Formula  Symmetry  Case  Method  Remark  net spin moment [μB/atom]
MgMn2SnO6  R3  -  MVS  -  0.80
MnTiF6  P-1  -2% biaxial strain in the (010) plane  HSE  -  0.00
CrCo4  I4/m  -  r²SCAN  doubtful  0.89
InMnGe  P4/nmm  -  GGA-PBEsol  -  0.74
Cu$_{3}$SF$_{8}$  C222  -  r²SCAN  -  0.08
Co$_{3}$GeSi  Cmcm  -0.8% biaxial strain in the (001) plane  GGA-PBEsol  -  0.25
V$_{2}$MoSe$_{6}$  P$\bar{6}$m2  -  r2SCAN+rVV10  -  0.22
CoNi$_{4}$Ru$_{2}$Al$_{4}$  P3m1  -  GGA-PBEsol  -  0.11